Calculations on Ag3CuSe2 [#214] with DFT-r2SCAN yield a field gradient Vzz (Se) of -6.52 ×10²¹ V/m² and a field gradient's asymmetry (Se) of 0.00. With r²SCAN+U+rVV10, we obtain for KFeCl4 [#52] a mean Bader charge (K) of 0.87 e, a mean Bader charge (Fe) of 1.62 e and a mean Bader charge (Cl) of -0.62 e. With r²SCAN+U, we obtain for Mn2InO5 [Cmcm] a states at the Fermi level of 0.10 per eV per atom. With DFT-r2SCAN, we obtain for Sr2Ir5Ge4 [#69] a colour CIELAB (L*) of 77, a colour CIELAB (a*) of 0.00, a colour CIELAB (b*) of 8 and a colour CIELAB (C*) of 8. Calculations on CePuO4 [#166] with r²SCAN+U yield a volume of 13.3 Å³ per atom. With DFT-r2SCAN, we obtain for W2Cr4Al3C3 [#15] an electrons per atom (filled shells, W 5d) of 4.9, a band centre from the Fermi level (filled shells, W 5d) of -3.93 eV, an electrons per atom (filled shells, Cr 3d) of 5.1, a band centre from the Fermi level (filled shells, Cr 3d) of -2.67 eV, an electrons per atom (filled shells, Al 3p) of 2.2 and a band centre from the Fermi level (filled shells, Al 3p) of -4.02 eV. With DFT-r2SCAN, we obtain for La2ScNiRh2Sn3 [Amm2] a mean Bader charge (La) of 1.37 e, a mean Bader charge (Sc) of 1.59 e, a mean Bader charge (Ni) of -0.72 e, a mean Bader charge (Rh) of -1.36 e and a mean Bader charge (Sn) of -0.30 e. With DFT-r2SCAN, we obtain for BaAu2Ge2 [#129] a states at the Fermi level of 0.41 per eV per atom. With DFT-r2SCAN, we obtain for Y5MgZn6 [#71] a permittivity at 633 nm (ε1) of 2.3 and a permittivity at 633 nm (ε2) of 18. With r²SCAN+U, we obtain for MgTi2O4 [#1] a calculated least direct gap of 0.65 eV. Calculations on Ti5Pd6Zn [#71] with DFT-r2SCAN yield a mean Bader basin volume (Ti) of 10.6 Å³, a mean Bader basin volume (Pd) of 19.5 Å³ and a mean Bader basin volume (Zn) of 12.5 Å³. With DFT-HSE06, we obtain for Bi3Mn2O7 [#8] a sizes of the largest moments within atomic spheres (Mn) of 4.04 μB. Calculations on Cs2KNbPo4 [I-42m] with r²SCAN shifted to the HSE06 gap + spin-orbit coupling yield a calculated onset above band gap of 0.03 eV, an onset of direct absorption at 10 per μm of 1.77 eV, a direct absorption at 589 nm of 20 per μm and an efficiency of an ideal solar cell 0.5 μm thick by direct absorption of 31.7 %. With r²SCAN+rVV10, we obtain for NaPbSI [#160] a mean Bader charge (Na) of 0.86 e, a mean Bader charge (Pb) of 1.02 e, a mean Bader charge (S) of -1.17 e and a mean Bader charge (I) of -0.70 e. With DFT-r2SCAN, we obtain for ScMo [#129] a reflectance (450 nm) of 49 %, a reflectance (550 nm) of 53 %, a reflectance (633 nm) of 55 % and a reflectance (650 nm) of 56 %. Calculations on Ca2Au3Al4Sn [#115] with DFT-r2SCAN yield an interband ε2 (0.5 eV) of 92, an interband ε2 (0.75 eV) of 39, an interband ε2 (1 eV) of 28, an interband ε2 (1.25 eV) of 19, an interband ε2 (1.5 eV) of 13 and an interband ε2 (2 eV) of 19.